Calculated properties

We ran r²SCAN on a Zn atom (neighbours O at 1.92, 1.92 and 1.94 Å; H at 1.80 Å; nearest metal Ga at 2.80 Å; 1.8 Å from the defect) at an O vacancy holding one H (charge 0; as H on metal; the missing O was bonded to 1 Ga and 2 Zn; nearest metals Ga at 1.6 Å, Zn at 1.9 Å, Zn at 1.9 Å, Zn at 2.9 Å and Ga at 3.2 Å) in amorphous Ga-Zn oxide (Ga:Zn = 1:5) (remark: a learned potential made the glass; it may ionize in a larger cell; this form is never the stable one in HSE06) and found that its s-channel spin population in the atom's projector augmented-wave sphere is 0.011 electrons, its l = 1 projected spin population in the atom's PAW augmentation sphere is 0.020 electrons and its l = 2 spin population in the atom's PAW augmentation sphere is 0.010 electrons.